DFT results

Calculations on Nb2VC2(001) surface (C2/m) (11.0 Å film) with DFT (PBEsol) yield a workfunction of 3.29 eV.